Simulation summary

| formula | symmetry | system | method | result |
|---|---|---|---|---|
| TiHf5C5N | P2/m | neutral C interstitial, 24-atom cell | HSE06 hybrid DFT | density of states within about 0.4 eV of the Fermi energy 0.136 states/eV per atom |
| trigonal LuH3 | - | point defect Ca_Lu, 1 in 6 | r2SCAN meta-GGA | cell parameter a 6.148 angstrom; unit-cell parameter c 6.456 angstrom; mean dopant–neighbour distance over the 11 closest atoms 2.303 angstrom; relative change in volume per atom 2.693 % |
| Ga8P7As | P3m1 | point defect Zn_Ga (site 6 of 8), 1 in 24 | r2SCAN meta-GGA | cell parameter a 3.851 angstrom; unit-cell parameter c 25.52 angstrom; mean dopant–neighbour distance over the 4 closest atoms 2.371 angstrom; relative change in volume per atom -0.197 % |
| Sc3PdGe3 | C2/m | - | DFT (PBEsol) | E_f -0.93 eV/atom |
| Pt9Ag5Au | Cm | - | DFT (PBEsol) | average bond length from Au to its 12 closest atoms 2.804 angstrom; average bond length from Ag to its 12 closest atoms 2.803 angstrom |
| (001) RuAsSe surface | P21/c | 5.7 Å film | TASK | E_vac − E_VBM 4.90 eV |
| anti-rutile Ti2N | - | point defect Ce_Ti, 12.5% Ce | r2SCAN+D3(BJ)-ATM | density of states within about 0.4 eV of the Fermi energy 0.741 states/eV per atom |
| MgPt2Al | I4/mmm | - | HSE06 hybrid DFT | density of states within about 0.4 eV of the Fermi energy 0.218 states/eV per atom |